Calculated properties

At the LAK on r2SCAN geometries level, an In atom (bonded to 6 O; 2.54 Å from the defect) at interstitial H (charge +1; as a hydroxyl; nearest metals In at 2.5 Å, In at 2.5 Å, In at 2.6 Å, In at 2.9 Å and Ga at 3.0 Å) in amorphous indium gallium oxide with an atomic In:Ga ratio of 2:1 (remark: such values missed their lab check, which had only other elements; a learned potential made the glass) shows a C_Q (e²qQ/h) of ¹¹⁵In of -158 MHz.

At the DFT (r2SCAN) level, an In atom (bonded to 5 O; 3.85 Å from the defect) at an O vacancy (charge +2; the missing O was bonded to 1 In and 2 Zn; nearest metals In at 2.2 Å, Zn at 2.3 Å, Zn at 2.5 Å, In at 3.2 Å and In at 3.7 Å) in amorphous indium zinc oxide with an atomic In:Zn ratio of 5:1 (remark: such values missed their lab check, which had only other elements; a learned potential made the glass) shows a C_Q (e²qQ/h) of ¹¹⁵In of 200 MHz and an asymmetry parameter η of the electric field gradient tensor of 0.15.